- quartz (silica) (space group P3221), Ge–O defect pair (Ge_{Si}–O_{i}), charge state 0: r2SCAN Bader charge of O (one atom 1.0 Å from the defect's centre) -0.67 e, Bader charge of O (one atom 1.3 Å from the defect's centre) -0.81 e, Bader charge of O (one atom 2.1 Å from the defect's centre) -1.44 e, Bader charge of O (one atom 2.2 Å from the defect's centre) -1.45 e, Bader charge of Si (one atom 2.5 Å from the defect's centre) 3.24 e, Bader charge of O (one atom 2.8 Å from the defect's centre) -1.44 e